First-principles data

r2SCAN+rVV10 run on polar o-HfO₂ with 6.25% of the cations replaced by Gd and 1.56% of the O sites left vacant as compensation, coherently strained (001) film, +1% biaxial, disorder represented by one Hf₃₀Gd₂O₆₃ quasirandom cell, single ferroelectric domain, 1-axis long, 3-axis parallel to the fluorite-referenced polarization finished: frozen-ion piezoelectric stress coefficient e33 = 0.56 C/m2, e33 − e33^(0), with e33^(0) the clamped-ion term = -2.25 C/m2, clamped-ion elastic constant C33 = 432 GPa
ωB97M-V//r2SCAN+rVV10 run on HNMe2 adsorbed on fluorinated wurtzite ZnO(10-10), with 11.9 F per nm², coverage 0.75 per nm², intact (remark: not checked against measurements; the surface is metastable, as it has a lower form; a bond of the surface opens) finished: E_ads (negative for stable adsorption) = -1.55 eV
PBEsol run on anatase TiO2 with 1 La for Ti and 1 F for O in 16 formula units, lowest arrangement found, stress-free, space group Pm, the ideal anatase cell's axes a ≤ b (remark: not checked against measurements) finished: unit cell parameter a = 3.780 Å, unit cell parameter b = 3.783 Å, c = 10.003 Å, Vf.u. = 35.75 Å^3, maximum angular distortion of the unit cell from 90° = 0.3 deg
PBEsol run on antipolar orthorhombic (Pbca) ZrO2 with In on 3.12% of the cation sites and Nb on 3.12% of the cation sites, stress-free, one quasi-random Zr30InNbO64 cell (remark: not checked against measurements) finished: energy relative to the polar o-phase (Pca2_1) = -11.4 meV per formula unit
RPBE//rev-vdW-DF2 run on *SiHCl₂ → *SiHCl + *Cl over Mo(110) (remark: not checked against measurements) finished: ΔrE for separately adsorbed species = -1.01 eV
r2SCAN+rVV10 run on silicon (100)-(2×1) with a single hydrogen on each dimer atom, after 6.8 H per nm² are replaced by chlorine, lateral cell area of 1.18 nm² finished: Q_Bader (mean) of added Cl bound to 1 Si = -0.76 e, average Cl–Si distance for added Cl with 1 bonded Si neighbours = 2.058 Å
a collision-limit estimate on PBE0-D3(BJ) run on the gas-phase reaction GeCl(OH)3 → GeCl(OH)2 + OH (remark: not checked against measurements) finished: common logarithm of an upper bound on the high-pressure-limit rate constant in s⁻¹ at 200 °C = -26.9, common logarithm of an upper bound on the high-pressure-limit rate constant in s⁻¹ at 300 °C = -19.0, common logarithm of an upper bound on the high-pressure-limit rate constant in s⁻¹ at 400 °C = -13.5
HSE06 on r2SCAN+rVV10 geometries run on Ca-doped antipolar orthorhombic Pbca Hf₀.₅Zr₀.₅O₂ with 6.25% Ca on the cation sites and 3.12% charge-compensating O vacancies on the O sites, σ = 0, single SQS configuration, Hf₁₅Zr₁₅Ca₂O₆₂ (remark: not checked against measurements) finished: HOMO energy relative to the polar Pca2_1 phase, anion-aligned = -0.12 eV, ΔEC relative to the polar Pca21 phase (aligned at the anions) = 0.09 eV
HSE06 run on diamond-cubic germanium, Cᵢ, spin magnetic moments of 1 and 0 μB in charge states +1 and 0, respectively (remark: the spin is unsure; such values missed their lab check) finished: 0 K emission peak width (FWHM) for capture of a CBM electron by the +1 charge state = 0.07 eV
r2SCAN with semicore states run on amorphous InGaZnO₄ quenched at 3 K/ps, O atom (bonded to 1 In, 1 Ga and 1 Zn at 1.88 to 2.11 Å), melt-quench model no. 5, without defects (remark: such values missed their lab check; a learned potential made the glass) finished: ¹⁷O quadrupole coupling constant (C_Q) = 3.47 MHz
PBEsol + transition-state theory with r2SCAN vibrations run on scandium monosilicide in No. 63, exactly stoichiometric (remark: the same calculation in r2SCAN missed its lab check on diffusion in compounds; a lower path may exist) finished: Ea of the formula-unit net-transport diffusivity (not tracer) at 300 °C, ∥ a = 4.52 eV, log10 of the mass-transport (not tracer) diffusion coefficient of whole formula units in cm²/s at 100 °C along the a axis = -61.2, log10 of the mass-transport (not tracer) diffusion coefficient of whole formula units in cm²/s at 300 °C along the a axis = -39.8, log10 of the mass-transport (not tracer) diffusion coefficient of whole formula units in cm²/s at 400 °C along the a axis = -33.9
B2GP-PLYP-D3(BJ)//ωB97X-D3(BJ) run on the gas-phase dissociative ionization e⁻ + GaHCl → GaCl⁺ + H + 2 e⁻ (remark: not checked against measurements) finished: thermochemical onset at 0 K = 10.74 eV